First-principles data

PBEsol ΔSCF on r2SCAN+rVV10 geometries predicts that an F atom (bonded to Si, and to Si of the surface; one of 2 alike) of intact adsorbed SiF4 on pristine (0001) facet of β-phase Si3N4 (adsorption density 0.67 nm⁻²) (remark: not checked against measurements; the surface is metastable, as it has a lower form; partly dissociated, with a bond stretched by over 18%; at best metastable, as a reacted form is lower) has a core-level F 1s binding-energy shift (relative to F bonded to Si in gaseous SiF4) of -1.09 eV.